Computed values

Compound	Symmetry	Method	Remark	Result
monoclinic Tl3Sr2UTe6	C2/m, #12	r2SCAN+rVV10	-	11 component of the elastic stiffness tensor in Voigt notation 49.9 GPa; 12 component of the elastic stiffness tensor in Voigt notation 15.3 GPa; 13 component of the elastic stiffness tensor in Voigt notation 22.5 GPa; 22 component of the elastic stiffness tensor in Voigt notation 48.4 GPa; 23 component of the elastic stiffness tensor in Voigt notation 20.3 GPa; 33 component of the elastic stiffness tensor in Voigt notation 45.4 GPa
NaZn13-type LaCo13	-	DFT (r2SCAN)	elastically unstable	11 component of the elastic stiffness tensor in Voigt notation 249 GPa; 12 component of the elastic stiffness tensor in Voigt notation 147 GPa; 44 component of the elastic stiffness tensor in Voigt notation -5.4 GPa
PtGa5	I4/mcm	DFT (r2SCAN)	-	11 component of the elastic stiffness tensor in Voigt notation 171 GPa; 12 component of the elastic stiffness tensor in Voigt notation 37.1 GPa; 13 component of the elastic stiffness tensor in Voigt notation 61.0 GPa; 33 component of the elastic stiffness tensor in Voigt notation 252 GPa; 44 component of the elastic stiffness tensor in Voigt notation 41.6 GPa; 66 component of the elastic stiffness tensor in Voigt notation 52.1 GPa
orthorhombic WCrP2	Pmc21, #26	DFT (r2SCAN)	-	44 component of the elastic stiffness tensor in Voigt notation 169 GPa; 55 component of the elastic stiffness tensor in Voigt notation 164 GPa; 66 component of the elastic stiffness tensor in Voigt notation 105 GPa
hexagonal NiPtZn3Sn2	P63/mmc, #194	DFT (r2SCAN)	-	11 component of the elastic stiffness tensor in Voigt notation 166 GPa; 12 component of the elastic stiffness tensor in Voigt notation 93.5 GPa; 13 component of the elastic stiffness tensor in Voigt notation 82.0 GPa; 33 component of the elastic stiffness tensor in Voigt notation 219 GPa; 44 component of the elastic stiffness tensor in Voigt notation 53.2 GPa
maxwellite (NaFe(AsO4)F)	-	r2SCAN+U	-	46 component of the elastic stiffness tensor in Voigt notation 7.4 GPa
Heusler Co2MnSb	Fm-3m	DFT (r2SCAN)	-	11 component of the elastic stiffness tensor in Voigt notation 264 GPa; 12 component of the elastic stiffness tensor in Voigt notation 141 GPa; 44 component of the elastic stiffness tensor in Voigt notation 115 GPa
tetragonal Nb4MnSi	P4/mcc, #124	DFT (r2SCAN)	-	11 component of the elastic stiffness tensor in Voigt notation 275 GPa; 12 component of the elastic stiffness tensor in Voigt notation 152 GPa; 13 component of the elastic stiffness tensor in Voigt notation 113 GPa; 33 component of the elastic stiffness tensor in Voigt notation 301 GPa; 44 component of the elastic stiffness tensor in Voigt notation 103 GPa; 66 component of the elastic stiffness tensor in Voigt notation 94.9 GPa
SrAg5Zn2	Immm	DFT (r2SCAN)	-	11 component of the elastic stiffness tensor in Voigt notation 79.1 GPa; 12 component of the elastic stiffness tensor in Voigt notation 56.3 GPa; 13 component of the elastic stiffness tensor in Voigt notation 51.2 GPa; 22 component of the elastic stiffness tensor in Voigt notation 123 GPa; 23 component of the elastic stiffness tensor in Voigt notation 57.3 GPa; 33 component of the elastic stiffness tensor in Voigt notation 92.5 GPa
monoclinic PtSbSe4	C2/m, #12	r2SCAN+rVV10	-	46 component of the elastic stiffness tensor in Voigt notation -0.3 GPa
glaserite-type K3ScV2O8	-	DFT (r2SCAN)	-	11 component of the elastic stiffness tensor in Voigt notation 141 GPa; 12 component of the elastic stiffness tensor in Voigt notation 38.8 GPa; 13 component of the elastic stiffness tensor in Voigt notation 17.1 GPa; 33 component of the elastic stiffness tensor in Voigt notation 95.2 GPa; 44 component of the elastic stiffness tensor in Voigt notation 19.3 GPa; 14 component of the elastic stiffness tensor in Voigt notation -6.2 GPa
orthorhombic CaLaPt10	Pmmm, #47	DFT (r2SCAN)	-	44 component of the elastic stiffness tensor in Voigt notation 68.1 GPa; 55 component of the elastic stiffness tensor in Voigt notation 75.4 GPa; 66 component of the elastic stiffness tensor in Voigt notation 76.1 GPa